{"formula": "CuAu-ordered Ga0.5Al0.5As", "case": "Ge_Ga, atomically ordered alloy", "xc": "HSE06", "r_min(Ge–As), charge state q = +1 [Å]": 2.45, "displacement of Ge from the lattice site in charge state +1 [Å]": 0.00}